Relaxed structures from a DFT study of CO adsorbed on Si-terminated NiSi2(111) precovered with 7.8 CO per nm²

They can include metastable forms and reference structures, such as a clean host or a free molecule. Learned potentials proposed many of the starting structures, and made any amorphous part.

A slab (C10Ni36O10Si72), relaxed in rev-vdW-DF2 with the first 54 atoms held:
128
Lattice="11.5344 0 0 -5.7672 9.9891 0 0 0 27.5" pbc="T T F"
Si 0 2.22 6
Si 3.845 2.22 6
Si 7.69 2.22 6
Si -1.922 5.55 6
Si 1.922 5.55 6
Si 5.767 5.55 6
Si -3.845 8.879 6
Si 0 8.879 6
Si 3.845 8.879 6
Ni 1.922 1.11 6.785
Ni 5.767 1.11 6.785
Ni 9.612 1.11 6.785
Ni 0 4.44 6.785
Ni 3.845 4.44 6.785
Ni 7.69 4.44 6.785
Ni -1.922 7.769 6.785
Ni 1.922 7.769 6.785
Ni 5.767 7.769 6.785
Si 0 0 7.57
Si 3.845 0 7.57
Si 7.69 0 7.57
Si -1.922 3.33 7.57
Si 1.922 3.33 7.57
Si 5.767 3.33 7.57
Si -3.845 6.659 7.57
Si 0 6.659 7.57
Si 3.845 6.659 7.57
Si 1.922 1.11 9.139
Si 5.767 1.11 9.139
Si 9.612 1.11 9.139
Si 0 4.44 9.139
Si 3.845 4.44 9.139
Si 7.69 4.44 9.139
Si -1.922 7.769 9.139
Si 1.922 7.769 9.139
Si 5.767 7.769 9.139
Ni 0 0 9.924
Ni 3.845 0 9.924
Ni 7.69 0 9.924
Ni -1.922 3.33 9.924
Ni 1.922 3.33 9.924
Ni 5.767 3.33 9.924
Ni -3.845 6.659 9.924
Ni 0 6.659 9.924
Ni 3.845 6.659 9.924
Si 0 2.22 10.709
Si 3.845 2.22 10.709
Si 7.69 2.22 10.709
Si -1.922 5.55 10.709
Si 1.922 5.55 10.709
Si 5.767 5.55 10.709
Si -3.845 8.879 10.709
Si 0 8.879 10.709
Si 3.845 8.879 10.709
Si -1.877 3.326 12.283
Si 1.972 3.3 12.272
Si 5.819 3.318 12.29
Si -3.815 6.659 12.281
Si 0.04 6.652 12.272
Si 3.875 6.656 12.274
Si -1.882 9.945 12.29
Si 1.932 9.982 12.286
Si 5.772 9.953 12.272
Ni 0.052 2.17 13.041
Ni 3.899 2.182 13.038
Ni 1.972 5.525 13.01
Ni -1.895 5.572 13.037
Ni 7.752 2.233 13.067
Ni 5.809 5.537 13.066
Ni 0.033 8.832 13.1
Ni -3.833 8.871 13.069
Ni 3.831 8.873 13.072
Si 0.028 4.433 13.741
Si 5.846 1.078 13.805
Si 3.889 4.414 13.822
Si 5.753 7.761 13.835
Si 1.986 1.089 13.866
Si 9.652 1.099 13.905
Si 7.76 4.463 13.894
Si -1.888 7.763 13.938
Si 1.94 7.713 13.96
Si 0.107 2.167 15.355
Si 3.958 2.172 15.399
Si 7.831 2.308 15.434
Si 2.017 5.489 15.361
Si 5.815 5.494 15.45
Si -1.807 5.579 15.426
Si -3.902 8.877 15.421
Si 0.118 8.812 15.531
Si 3.736 8.904 15.47
Ni 0.076 4.413 15.98
Ni 5.905 1.107 16.061
Ni 3.903 4.359 16.137
Ni 5.713 7.73 16.112
Ni 7.785 4.51 16.238
Ni 1.996 1.095 16.28
Ni 9.741 1.166 16.274
Ni -1.977 7.847 16.27
Ni 1.956 7.622 16.389
Si 3.978 0.048 16.805
Si 7.643 6.709 16.84
Si 5.842 3.299 16.882
Si 3.913 6.549 16.914
Si 2.036 3.288 16.957
Si 5.681 9.837 16.952
Si 7.75 0.725 17.4
Si 0.4 6.197 17.381
Si -1.131 3.038 17.48
C 8.941 4.29 17.846
C 0.533 3.877 17.926
C -1.043 7.382 17.947
C 1.959 8.824 18.004
C 1.245 0.619 18.089
C 4.301 0.427 18.613
C 6.379 3.123 18.741
O 0.655 5.071 18.661
C 7.426 6.869 18.71
C 3.975 6.312 18.757
O -2.596 4.944 18.863
C 7.38 1.865 18.963
O -1.145 7.813 19.063
O 1.543 0.72 19.23
O 1.932 8.51 19.155
O 6.103 3.869 19.645
O 4.455 0.839 19.672
O 7.255 7.229 19.784
O 3.975 6.207 19.898
O 7.74 1.599 20.081

A slab (C10Ni36O10Si72), relaxed in rev-vdW-DF2 with the first 54 atoms held:
128
Lattice="11.5344 0 0 -5.7672 9.9891 0 0 0 27.5" pbc="T T F"
Si 0 2.22 6
Si 3.845 2.22 6
Si 7.69 2.22 6
Si -1.922 5.55 6
Si 1.922 5.55 6
Si 5.767 5.55 6
Si -3.845 8.879 6
Si 0 8.879 6
Si 3.845 8.879 6
Ni 1.922 1.11 6.785
Ni 5.767 1.11 6.785
Ni 9.612 1.11 6.785
Ni 0 4.44 6.785
Ni 3.845 4.44 6.785
Ni 7.69 4.44 6.785
Ni -1.922 7.769 6.785
Ni 1.922 7.769 6.785
Ni 5.767 7.769 6.785
Si 0 0 7.57
Si 3.845 0 7.57
Si 7.69 0 7.57
Si -1.922 3.33 7.57
Si 1.922 3.33 7.57
Si 5.767 3.33 7.57
Si -3.845 6.659 7.57
Si 0 6.659 7.57
Si 3.845 6.659 7.57
Si 1.922 1.11 9.139
Si 5.767 1.11 9.139
Si 9.612 1.11 9.139
Si 0 4.44 9.139
Si 3.845 4.44 9.139
Si 7.69 4.44 9.139
Si -1.922 7.769 9.139
Si 1.922 7.769 9.139
Si 5.767 7.769 9.139
Ni 0 0 9.924
Ni 3.845 0 9.924
Ni 7.69 0 9.924
Ni -1.922 3.33 9.924
Ni 1.922 3.33 9.924
Ni 5.767 3.33 9.924
Ni -3.845 6.659 9.924
Ni 0 6.659 9.924
Ni 3.845 6.659 9.924
Si 0 2.22 10.709
Si 3.845 2.22 10.709
Si 7.69 2.22 10.709
Si -1.922 5.55 10.709
Si 1.922 5.55 10.709
Si 5.767 5.55 10.709
Si -3.845 8.879 10.709
Si 0 8.879 10.709
Si 3.845 8.879 10.709
Si -1.905 3.328 12.281
Si 1.977 3.335 12.295
Si 5.794 3.278 12.282
Si -3.836 6.649 12.265
Si 3.898 6.64 12.264
Si 0.045 6.679 12.293
Si -1.917 9.968 12.281
Si 1.939 9.954 12.288
Si 5.765 9.988 12.279
Ni 0.03 2.237 13.026
Ni 5.801 5.495 13.037
Ni -1.903 5.57 13.019
Ni -3.87 8.87 13.034
Ni 3.871 2.174 13.108
Ni 7.73 2.179 13.055
Ni 1.994 5.585 13.077
Ni 3.859 8.836 13.09
Ni 0.008 8.89 13.11
Si 0.037 4.474 13.747
Si 9.663 1.076 13.833
Si 7.742 4.409 13.803
Si -1.948 7.781 13.818
Si 1.923 1.093 13.882
Si 5.804 1.12 13.945
Si 3.891 4.394 13.904
Si 5.781 7.704 13.871
Si 1.94 7.779 13.949
Si 0.004 2.309 15.335
Si 7.786 2.148 15.438
Si 5.877 5.419 15.401
Si -1.874 5.547 15.38
Si 2.078 5.502 15.438
Si -3.982 8.896 15.399
Si 3.81 2.123 15.503
Si 3.948 8.83 15.457
Si -0.045 8.891 15.468
Ni 0.093 4.553 16.009
Ni 9.746 1.077 16.147
Ni 7.848 4.347 16.108
Ni -1.992 7.803 16.101
Ni 1.821 1.121 16.233
Ni 3.97 4.312 16.292
Ni 5.785 7.585 16.259
Ni 1.92 7.82 16.34
Ni 5.836 1.079 16.371
Si -3.776 6.559 16.839
Si -0.034 6.685 16.796
Si 7.814 0.035 16.906
Si 5.936 3.323 16.908
Si 3.92 6.49 16.889
Si -1.769 3.301 16.964
Si -2.114 9.93 16.964
Si 0.001 0.372 17.374
Si 1.266 3.132 17.373
C 3.067 3.692 17.963
C 5.768 8.492 18.015
C 5.031 0.557 18.138
C 2.692 7.27 18.113
C -0.467 3.462 18.469
C -0.446 6.935 18.576
C 8.22 0.403 18.677
C 6.264 3.457 18.737
C 7.889 6.222 18.651
C 0.282 1.089 19.125
O 3.511 3.555 19.065
O 5.761 8.11 19.147
O 5.359 0.563 19.277
O 2.451 7.387 19.269
O -0.55 3.982 19.551
O -0.613 7.08 19.706
O 8.503 0.66 19.764
O 6.599 3.442 19.837
O -3.464 6.02 19.771
O 0.571 1.113 20.24

A slab (C10Ni36O10Si72), relaxed in rev-vdW-DF2 with the first 54 atoms held:
128
Lattice="11.5344 0 0 -5.7672 9.9891 0 0 0 27.5" pbc="T T F"
Si 0 2.22 6
Si 3.845 2.22 6
Si 7.69 2.22 6
Si -1.922 5.55 6
Si 1.922 5.55 6
Si 5.767 5.55 6
Si -3.845 8.879 6
Si 0 8.879 6
Si 3.845 8.879 6
Ni 1.922 1.11 6.785
Ni 5.767 1.11 6.785
Ni 9.612 1.11 6.785
Ni 0 4.44 6.785
Ni 3.845 4.44 6.785
Ni 7.69 4.44 6.785
Ni -1.922 7.769 6.785
Ni 1.922 7.769 6.785
Ni 5.767 7.769 6.785
Si 0 0 7.57
Si 3.845 0 7.57
Si 7.69 0 7.57
Si -1.922 3.33 7.57
Si 1.922 3.33 7.57
Si 5.767 3.33 7.57
Si -3.845 6.659 7.57
Si 0 6.659 7.57
Si 3.845 6.659 7.57
Si 1.922 1.11 9.139
Si 5.767 1.11 9.139
Si 9.612 1.11 9.139
Si 0 4.44 9.139
Si 3.845 4.44 9.139
Si 7.69 4.44 9.139
Si -1.922 7.769 9.139
Si 1.922 7.769 9.139
Si 5.767 7.769 9.139
Ni 0 0 9.924
Ni 3.845 0 9.924
Ni 7.69 0 9.924
Ni -1.922 3.33 9.924
Ni 1.922 3.33 9.924
Ni 5.767 3.33 9.924
Ni -3.845 6.659 9.924
Ni 0 6.659 9.924
Ni 3.845 6.659 9.924
Si 0 2.22 10.709
Si 3.845 2.22 10.709
Si 7.69 2.22 10.709
Si -1.922 5.55 10.709
Si 1.922 5.55 10.709
Si 5.767 5.55 10.709
Si -3.845 8.879 10.709
Si 0 8.879 10.709
Si 3.845 8.879 10.709
Si 7.697 0.01 12.297
Si -1.876 3.327 12.273
Si 1.965 3.284 12.272
Si 5.813 3.331 12.283
Si 0.008 6.643 12.285
Si 3.858 6.644 12.28
Si -3.815 6.67 12.266
Si 5.776 9.949 12.275
Si -1.881 9.958 12.288
Ni 0.051 2.168 13.028
Ni 1.937 5.509 13.033
Ni 5.81 5.563 13.035
Ni 3.896 2.194 13.062
Ni 7.746 2.259 13.072
Ni -1.926 5.555 13.076
Ni 0.032 8.839 13.121
Ni -3.815 8.882 13.057
Ni 3.818 8.851 13.075
Si 5.823 1.092 13.825
Si 9.657 1.091 13.833
Si -0.001 4.396 13.758
Si 3.894 4.43 13.778
Si 5.785 7.782 13.831
Si 1.978 1.091 13.9
Si 7.712 4.474 13.924
Si 1.926 7.697 13.918
Si -1.919 7.762 13.95
Si 0.117 2.073 15.403
Si 3.918 2.203 15.446
Si 7.808 2.29 15.418
Si 1.926 5.431 15.352
Si 5.798 5.569 15.412
Si 3.756 8.82 15.42
Si -3.859 8.898 15.443
Si -1.856 5.53 15.45
Si 0.073 8.776 15.511
Ni -0.025 4.301 16.013
Ni 5.901 1.097 16.103
Ni 3.896 4.437 16.062
Ni 5.733 7.802 16.131
Ni 9.662 1.04 16.158
Ni 2.064 1.109 16.333
Ni -1.925 7.746 16.32
Ni 7.684 4.494 16.367
Ni 1.933 7.6 16.374
Si 7.756 0.059 16.93
Si -1.769 3.193 16.932
Si 5.763 3.293 16.863
Si 3.932 6.591 16.916
Si 7.632 6.725 16.916
Si -1.783 9.983 16.859
Si 1.972 3.402 16.965
Si 5.45 9.781 17.236
Si 0.569 6.021 17.389
C -1.048 7.007 17.979
C 1.267 0.666 18.064
C 8.51 4.024 18.122
C 1.82 8.57 18.138
C 1.509 4.637 18.539
C 4.41 0.226 18.648
C 5.361 3.335 18.657
C 4.041 6.441 18.746
C 7.279 6.962 18.727
C 4.621 9.303 18.941
O -1.408 7.082 19.115
O 1.538 0.805 19.215
O 8.272 4.172 19.273
O 1.586 8.299 19.27
O 1.473 4.434 19.713
O 4.651 0.28 19.772
O 5.147 3.401 19.79
O 7.046 7.143 19.839
O 4.109 6.273 19.887
O 4.709 9.379 20.089

A slab (C10Ni36O10Si72), relaxed in rev-vdW-DF2 with the first 54 atoms held:
128
Lattice="11.5344 0 0 -5.7672 9.9891 0 0 0 27.5" pbc="T T F"
Si 0 2.22 6
Si 3.845 2.22 6
Si 7.69 2.22 6
Si -1.922 5.55 6
Si 1.922 5.55 6
Si 5.767 5.55 6
Si -3.845 8.879 6
Si 0 8.879 6
Si 3.845 8.879 6
Ni 1.922 1.11 6.785
Ni 5.767 1.11 6.785
Ni 9.612 1.11 6.785
Ni 0 4.44 6.785
Ni 3.845 4.44 6.785
Ni 7.69 4.44 6.785
Ni -1.922 7.769 6.785
Ni 1.922 7.769 6.785
Ni 5.767 7.769 6.785
Si 0 0 7.57
Si 3.845 0 7.57
Si 7.69 0 7.57
Si -1.922 3.33 7.57
Si 1.922 3.33 7.57
Si 5.767 3.33 7.57
Si -3.845 6.659 7.57
Si 0 6.659 7.57
Si 3.845 6.659 7.57
Si 1.922 1.11 9.139
Si 5.767 1.11 9.139
Si 9.612 1.11 9.139
Si 0 4.44 9.139
Si 3.845 4.44 9.139
Si 7.69 4.44 9.139
Si -1.922 7.769 9.139
Si 1.922 7.769 9.139
Si 5.767 7.769 9.139
Ni 0 0 9.924
Ni 3.845 0 9.924
Ni 7.69 0 9.924
Ni -1.922 3.33 9.924
Ni 1.922 3.33 9.924
Ni 5.767 3.33 9.924
Ni -3.845 6.659 9.924
Ni 0 6.659 9.924
Ni 3.845 6.659 9.924
Si 0 2.22 10.709
Si 3.845 2.22 10.709
Si 7.69 2.22 10.709
Si -1.922 5.55 10.709
Si 1.922 5.55 10.709
Si 5.767 5.55 10.709
Si -3.845 8.879 10.709
Si 0 8.879 10.709
Si 3.845 8.879 10.709
Si -1.874 3.316 12.28
Si 1.936 3.314 12.274
Si 5.803 3.319 12.276
Si 0.049 6.625 12.267
Si -3.789 6.658 12.298
Si 3.882 6.667 12.279
Si -5.756 9.98 12.284
Si -1.913 9.965 12.277
Si 1.929 9.967 12.274
Ni 3.862 2.213 12.998
Ni 7.741 2.21 13.033
Ni 5.815 5.545 13.018
Ni 0.023 2.197 13.138
Ni -1.854 5.538 13.105
Ni 1.981 5.545 13.052
Ni -0.002 8.816 13.065
Ni -3.83 8.884 13.105
Ni 3.838 8.89 13.066
Si 5.793 1.084 13.717
Si 3.902 4.413 13.801
Si 7.724 4.415 13.809
Si 5.755 7.761 13.828
Si 1.978 1.12 13.902
Si 0.089 4.427 13.892
Si -1.909 7.761 13.912
Si 1.936 7.756 13.904
Si 9.615 1.093 13.951
Si 7.668 2.12 15.414
Si 3.883 2.187 15.365
Si -1.78 5.493 15.433
Si 2.062 5.522 15.421
Si 5.852 5.506 15.379
Si 0.026 8.827 15.435
Si -0.007 2.143 15.488
Si -3.83 8.874 15.461
Si 3.74 8.897 15.453
Ni 5.74 1.06 15.952
Ni 3.998 4.396 16.103
Ni 7.776 4.416 16.096
Ni 5.743 7.729 16.109
Ni 1.99 1.106 16.334
Ni 0.19 4.374 16.311
Ni -1.962 7.702 16.319
Ni 1.928 7.743 16.318
Ni 9.622 1.097 16.41
Si 7.636 6.595 16.834
Si 5.874 3.236 16.938
Si 2.131 3.325 16.902
Si 9.581 3.345 16.874
Si 0.113 6.575 16.885
Si 3.895 6.595 16.888
Si 5.752 9.853 16.859
Si -1.831 9.969 16.951
Si 6.558 0.588 17.968
C 1.201 0.593 18.126
C -0.625 3.92 18.112
C -1.198 7.174 18.116
C 1.813 8.739 18.069
C 9.366 1.011 18.227
C 7.241 6.634 18.64
C 6.527 2.483 18.711
C 2.541 3.41 18.714
C 3.921 6.281 18.722
C 4.777 0.116 18.77
O 2.255 8.389 19.119
O 1.435 0.714 19.278
O -0.327 3.967 19.256
O -1.528 7.138 19.252
O 9.532 1.06 19.372
O 6.647 2.955 19.796
O 2.862 3.394 19.817
O 4.127 6.037 19.829
O 7.006 6.604 19.765
O 4.331 0.139 19.875

A slab (C10Ni36O10Si72), relaxed in rev-vdW-DF2 with the first 54 atoms held:
128
Lattice="11.5344 0 0 -5.7672 9.9891 0 0 0 27.5" pbc="T T F"
Si 0 2.22 6
Si 3.845 2.22 6
Si 7.69 2.22 6
Si -1.922 5.55 6
Si 1.922 5.55 6
Si 5.767 5.55 6
Si -3.845 8.879 6
Si 0 8.879 6
Si 3.845 8.879 6
Ni 1.922 1.11 6.785
Ni 5.767 1.11 6.785
Ni 9.612 1.11 6.785
Ni 0 4.44 6.785
Ni 3.845 4.44 6.785
Ni 7.69 4.44 6.785
Ni -1.922 7.769 6.785
Ni 1.922 7.769 6.785
Ni 5.767 7.769 6.785
Si 0 0 7.57
Si 3.845 0 7.57
Si 7.69 0 7.57
Si -1.922 3.33 7.57
Si 1.922 3.33 7.57
Si 5.767 3.33 7.57
Si -3.845 6.659 7.57
Si 0 6.659 7.57
Si 3.845 6.659 7.57
Si 1.922 1.11 9.139
Si 5.767 1.11 9.139
Si 9.612 1.11 9.139
Si 0 4.44 9.139
Si 3.845 4.44 9.139
Si 7.69 4.44 9.139
Si -1.922 7.769 9.139
Si 1.922 7.769 9.139
Si 5.767 7.769 9.139
Ni 0 0 9.924
Ni 3.845 0 9.924
Ni 7.69 0 9.924
Ni -1.922 3.33 9.924
Ni 1.922 3.33 9.924
Ni 5.767 3.33 9.924
Ni -3.845 6.659 9.924
Ni 0 6.659 9.924
Ni 3.845 6.659 9.924
Si 0 2.22 10.709
Si 3.845 2.22 10.709
Si 7.69 2.22 10.709
Si -1.922 5.55 10.709
Si 1.922 5.55 10.709
Si 5.767 5.55 10.709
Si -3.845 8.879 10.709
Si 0 8.879 10.709
Si 3.845 8.879 10.709
Si -1.875 3.334 12.283
Si 1.974 3.298 12.277
Si 5.823 3.309 12.289
Si 3.868 6.648 12.271
Si -3.822 6.652 12.267
Si 0.034 6.652 12.28
Si -1.888 9.946 12.277
Si 1.932 9.985 12.291
Si 5.765 9.952 12.271
Ni 0.046 2.17 13.026
Ni 3.908 2.171 13.038
Ni 1.97 5.524 13.048
Ni -3.832 8.864 13.03
Ni 7.769 2.236 13.07
Ni 5.797 5.533 13.058
Ni -1.909 5.58 13.05
Ni 0.017 8.85 13.102
Ni 3.822 8.857 13.09
Si 0.015 4.418 13.746
Si 5.859 1.091 13.85
Si 3.891 4.402 13.836
Si 5.769 7.761 13.821
Si 1.98 1.076 13.862
Si 9.667 1.083 13.911
Si 7.737 4.468 13.911
Si 1.911 7.713 13.952
Si -1.914 7.774 13.956
Si 0.114 2.139 15.345
Si 3.956 2.161 15.4
Si 7.874 2.309 15.444
Si 2.028 5.5 15.409
Si 5.761 5.539 15.438
Si -1.826 5.564 15.433
Si -3.907 8.889 15.397
Si 0.082 8.808 15.51
Si 3.74 8.834 15.46
Ni 0.047 4.389 15.972
Ni 5.937 1.12 16.121
Ni 5.711 7.765 16.101
Ni 2.03 1.092 16.25
Ni 3.895 4.345 16.163
Ni 9.742 1.118 16.267
Ni 7.738 4.515 16.259
Ni -1.986 7.848 16.295
Ni 1.904 7.633 16.404
Si 3.984 0.054 16.832
Si 7.626 6.723 16.843
Si 2.006 3.271 16.947
Si 5.85 3.302 16.876
Si 3.911 6.549 17.032
Si 7.795 0.439 17.252
Si 5.417 9.684 17.256
Si 0.354 6.167 17.368
Si -1.162 3.013 17.456
C 0.502 3.845 17.922
C 8.861 4.208 17.887
C 1.274 0.545 17.99
C -1.118 7.305 17.977
C 1.831 8.618 18.095
C 4.391 0.447 18.606
C 5.845 3.551 18.702
O 0.615 5.045 18.65
C 7.34 6.9 18.692
C 7.763 1.437 18.934
C 4.665 9.121 18.948
O -2.75 4.761 18.955
O 1.639 0.583 19.125
O -1.301 7.6 19.121
O 1.636 8.356 19.239
O 4.658 0.708 19.694
O 5.82 3.836 19.821
O 7.147 7.186 19.786
O 7.769 1.343 20.086
O 4.754 9.04 20.094

A slab (C9Ni36O9Si72), relaxed in rev-vdW-DF2 with the first 54 atoms held:
126
Lattice="11.5344 0 0 -5.7672 9.9891 0 0 0 27.5" pbc="T T F"
Si 0 2.22 6
Si 3.845 2.22 6
Si 7.69 2.22 6
Si -1.922 5.55 6
Si 1.922 5.55 6
Si 5.767 5.55 6
Si -3.845 8.879 6
Si 0 8.879 6
Si 3.845 8.879 6
Ni 1.922 1.11 6.785
Ni 5.767 1.11 6.785
Ni 9.612 1.11 6.785
Ni 0 4.44 6.785
Ni 3.845 4.44 6.785
Ni 7.69 4.44 6.785
Ni -1.922 7.769 6.785
Ni 1.922 7.769 6.785
Ni 5.767 7.769 6.785
Si 0 0 7.57
Si 3.845 0 7.57
Si 7.69 0 7.57
Si -1.922 3.33 7.57
Si 1.922 3.33 7.57
Si 5.767 3.33 7.57
Si -3.845 6.659 7.57
Si 0 6.659 7.57
Si 3.845 6.659 7.57
Si 1.922 1.11 9.139
Si 5.767 1.11 9.139
Si 9.612 1.11 9.139
Si 0 4.44 9.139
Si 3.845 4.44 9.139
Si 7.69 4.44 9.139
Si -1.922 7.769 9.139
Si 1.922 7.769 9.139
Si 5.767 7.769 9.139
Ni 0 0 9.924
Ni 3.845 0 9.924
Ni 7.69 0 9.924
Ni -1.922 3.33 9.924
Ni 1.922 3.33 9.924
Ni 5.767 3.33 9.924
Ni -3.845 6.659 9.924
Ni 0 6.659 9.924
Ni 3.845 6.659 9.924
Si 0 2.22 10.709
Si 3.845 2.22 10.709
Si 7.69 2.22 10.709
Si -1.922 5.55 10.709
Si 1.922 5.55 10.709
Si 5.767 5.55 10.709
Si -3.845 8.879 10.709
Si 0 8.879 10.709
Si 3.845 8.879 10.709
Si 7.691 0.008 12.296
Si -1.862 3.342 12.285
Si 1.969 3.305 12.268
Si 5.814 3.331 12.28
Si 0.023 6.646 12.28
Si 3.858 6.646 12.265
Si -3.812 6.669 12.273
Si -1.899 9.971 12.271
Si 5.772 9.973 12.271
Ni 5.797 5.567 13.048
Ni -3.833 8.886 13.039
Ni 3.823 8.859 13.041
Ni 0.057 2.192 13.061
Ni 3.899 2.198 13.059
Ni 7.759 2.257 13.068
Ni 1.948 5.521 13.055
Ni -1.904 5.574 13.116
Ni -0.004 8.857 13.097
Si 5.83 1.109 13.833
Si 9.663 1.081 13.846
Si 0.035 4.407 13.834
Si 3.89 4.425 13.796
Si 5.765 7.789 13.807
Si 1.989 1.093 13.881
Si 7.697 4.479 13.899
Si 1.92 7.726 13.879
Si -1.937 7.794 13.947
Si 0.154 2.101 15.428
Si 3.906 2.195 15.439
Si 7.828 2.291 15.402
Si -1.819 5.515 15.447
Si 2.034 5.468 15.414
Si 5.781 5.583 15.421
Si 3.749 8.823 15.394
Si -3.876 8.891 15.412
Si 0.075 8.848 15.46
Ni 5.925 1.126 16.12
Ni 0.068 4.335 16.135
Ni 3.939 4.394 16.1
Ni 5.724 7.809 16.096
Ni 9.674 1.07 16.161
Ni 2.062 1.059 16.298
Ni 7.746 4.506 16.318
Ni 1.9 7.67 16.277
Ni -1.94 7.786 16.359
Si 4.005 0.033 16.875
Si 5.822 3.308 16.863
Si 0.085 6.471 16.878
Si 7.616 6.729 16.868
Si -1.724 3.196 16.958
Si 2.022 3.349 16.988
Si 3.905 6.593 16.998
Si 7.795 0.381 17.225
Si 5.403 9.752 17.239
C 1.266 0.559 18.027
C 1.84 8.56 18.037
C 8.597 4.112 18.103
C -1.154 7.222 18.116
C 4.425 0.351 18.655
C 5.555 3.483 18.673
C 7.18 6.973 18.661
C 7.769 1.382 18.9
C 4.589 9.198 18.917
O 1.596 0.626 19.17
O 8.446 4.467 19.227
O 1.619 8.256 19.165
O -1.404 7.327 19.268
O 4.703 0.455 19.768
O 5.439 3.627 19.813
O 6.977 7.194 19.77
O 7.717 1.319 20.053
O 4.658 9.155 20.067
